DFT results

amorphous SiO<sub>2</sub> surface bearing 4.1 OH groups per nm², reaction O-H* + SiH3(nBu) → O-SiH2(nBu)* + H2 (SiH3(nBu) = butylsilane), surface cell area 1.45 nm², p = 10 Pa / transition-state theory on ωB97M-V//r²SCAN+rVV10 (remark: not checked against measurements; one patch of a glass that a learned potential made; the slab has a lower form) / log10 of the rate constant of desorption of the gaseous product in s⁻¹ (250 °C) 12.3